| compound | symmetry | theory | remark | result |
|---|---|---|---|---|
| Cr-Mn-Ga compound CrMnGa | I4mm | r2SCAN meta-GGA | elastically unstable | C11 98.2 GPa; C12 122 GPa; C13 51.1 GPa; C33 158 GPa; C44 91.7 GPa; C66 97.6 GPa |
| vanadium nickel phosphide V₄Ni₂P₃ | Amm2 | r2SCAN meta-GGA | - | C11 271 GPa; C12 133 GPa; C13 130 GPa; C22 321 GPa; C23 139 GPa; C33 356 GPa |
| ordered Y₃SiTe₁.₅S₀.₅ | C2/m | r2SCAN+rVV10 | - | C46 -9.3 GPa |
| Ga₅As₂PS₃ | Pmm2 | r2SCAN meta-GGA | - | C11 129 GPa; C12 11.4 GPa; C13 34.2 GPa; C22 116 GPa; C23 32.2 GPa; C33 81.3 GPa |
| BaY2Ge3O10 | P21/m | r2SCAN meta-GGA | - | C44 27.0 GPa; C55 44.6 GPa; C66 44.5 GPa; C15 -14.5 GPa; C25 7.4 GPa; C35 -22.6 GPa |
| AgCu2MgO2(SeO4)2 | P1 | r2SCAN meta-GGA | - | C44 24.2 GPa; C55 26.9 GPa; C66 26.3 GPa; C14 -7.0 GPa; C15 22.9 GPa; C16 2.0 GPa |
| Sc₄GeAs₂Se | P2/m | r2SCAN meta-GGA | - | C11 159 GPa; C12 49.2 GPa; C13 54.7 GPa; C22 150 GPa; C23 61.6 GPa; C33 146 GPa |
| Mo8P5 | Pm | r2SCAN meta-GGA | - | C46 1.2 GPa |